DFT results

Q: What does r2SCAN give for CeNiGa (P-62m)?
A: The electronic density of states near the Fermi level (within about 0.4 eV) is 1.671 states/eV per atom.